Q: What does HISS give for Si on Ga's site near the interface of amorphous SiO2 on β-Ga2O3(-201) (interface 1, 2.5 Å deep in β-Ga2O3) (remark: one site in one model; shallow levels aren't counted)?
A: The stable charge across the gap of β-Ga2O3 is 1 e.